First-principles data

PBEsol on HSE06 geometries gives a Ca-for-Al substitution complexed with a Zn-for-Al substitution in AlN (charge +1, spin 3/2, about Cs symmetry, nucleus: Al with 4 N at 1.86 to 1.89 Å, 3.97 Å from the atom with the most spin, mean of 2 alike) (remark: a state with opposed spins is lower; the ground state is unsure; the isotropic part lacks core polarization) an a$_{iso}$(²⁷Al) of -7.04 MHz and a ²⁷Al dipolar hyperfine coupling b (A$_∥$ = a$_{iso}$ + 2b) of 0.39 MHz.

PBEsol on HSE06 geometries gives a Ga-for-Al substitution complexed with a Mg-for-Al substitution in theta-Al$_2$O$_3$ (charge 0, spin 1/2, on the Al site with 4 O at a mean 1.77 Å and the Al site with 6 O at a mean 1.93 Å, about C1 symmetry, nucleus: Al with 4 O at 1.73 to 1.82 Å, 1.82 Å from the atom with the most spin) (remark: HSE06, which gave the structure, may spread the hole too far; the isotropic part lacks core polarization) an a$_{iso}$(²⁷Al) of -13.9 MHz and a ²⁷Al dipolar hyperfine coupling b (A$_∥$ = a$_{iso}$ + 2b) of 0.58 MHz.

DD-PBE0 on HSE06 geometries predicts that Al on Si's site next to F on O's site in HfSiO4 (I41/amd) (charge -1, spin 1/2, about Cs symmetry, nucleus: Al with 3 O at 1.70 Å and 1 F at 1.74 Å, part of the defect, 3.84 Å from the atom with the most spin) (remark: this charge is never the stable one; the isotropic part lacks core polarization) has an a$_{iso}$(²⁷Al) of 0.00 MHz and a ²⁷Al dipolar hyperfine coupling b (A$_∥$ = a$_{iso}$ + 2b) of 0.26 MHz.

PBEsol on HSE06 geometries predicts that Al on Si's site next to Be on Si's site in 4H-SiC (P63mc) (4H polytype, charge -1, spin 1, on the hexagonal site of Si and the hexagonal site of Si, about C1 symmetry, nucleus: Al with 4 C at 1.96 to 2.01 Å, part of the defect, 3.63 Å from the atom with the most spin) (remark: the ground state is unsure; rough, as it's sensitive to the k-mesh; the isotropic part lacks core polarization) has an a$_{iso}$(²⁷Al) of -4.04 MHz and a ²⁷Al dipolar hyperfine coupling b (A$_∥$ = a$_{iso}$ + 2b) of 3.83 MHz.

r2SCAN on HSE06 geometries predicts that Al on Ge's site next to F on O's site in alpha-quartz GeO2 (P3121) (charge -1, spin 1/2, about C1 symmetry, nucleus: Al with 3 O at 1.72 to 1.74 Å and 1 F at 1.73 Å, part of the defect, 3.28 Å from the atom with the most spin) (remark: this charge is never the stable one; the isotropic part lacks core polarization) has an a$_{iso}$(²⁷Al) of 1.34 MHz and a ²⁷Al dipolar hyperfine coupling b (A$_∥$ = a$_{iso}$ + 2b) of 0.57 MHz.

PBEsol on HSE06 geometries gives an Al-for-Hf substitution complexed with an Y-for-Hf substitution in ferroelectric orthorhombic HfO$_2$ (charge -1, spin 1/2, about C1 symmetry, nucleus: Al with 6 O at 1.90 to 2.04 Å, part of the defect, 1.9 Å from the atom with the most spin) (remark: this charge is never the stable one; the electron may be partly the host's own; the isotropic part lacks core polarization) an a$_{iso}$(²⁷Al) of -24.5 MHz and a ²⁷Al dipolar hyperfine coupling b (A$_∥$ = a$_{iso}$ + 2b) of 0.80 MHz.

HSE06 predicts that an Al-for-Zr substitution complexed with H in an interstitial position in HfZrO$_4$ (Pc, monoclinic) (polar orthorhombic phase, Hf and Zr in alternate (001) planes, charge +1, spin 1/2, about C1 symmetry, nucleus: Al with 5 O at 1.85 to 1.97 Å and 1 H at 2.13 Å, part of the defect, 2.52 Å from the atom with the most spin) (remark: a lower, rearranged state exists; the isotropic part lacks core polarization) has an a$_{iso}$(²⁷Al) of -7.28 MHz and a ²⁷Al dipolar hyperfine coupling b (A$_∥$ = a$_{iso}$ + 2b) of 0.72 MHz.

r2SCAN on HSE06 geometries gives an Al-for-Si substitution complexed with K in an interstitial position in low quartz (SiO$_2$) (charge +1, spin 1/2, about C1 symmetry, nucleus: Al with 4 O at 1.68 to 1.79 Å, part of the defect, 1.79 Å from the atom with the most spin) (remark: HSE06, which gave the structure, may spread the hole too far; the isotropic part lacks core polarization) an a$_{iso}$(²⁷Al) of -26.3 MHz and a ²⁷Al dipolar hyperfine coupling b (A$_∥$ = a$_{iso}$ + 2b) of -0.42 MHz.